Compound, Case, Theory, Remark, Mean length of the bonds involved in the stretch [Å]
OH-terminated α-cristobalite SiO2(101) with 4.9 single Si-OH groups per nm², "band of the Si-O stretch of OH bonded to Si (mixed with the motion of the slab's own bonds; the lower in wavenumber of 2 such; one mode per cell) at the reacting site after the step O-SiMe3* + AlMe2(OiPr) → O-AlMe(OiPr)* + SiMe4 (earlier: SiMe3(NMe2) binds at O-H and loses NMe2 as HNMe2), simulation cell of 1.6 nm²", rev-vdW-DF2, the product may have lower forms, 1.641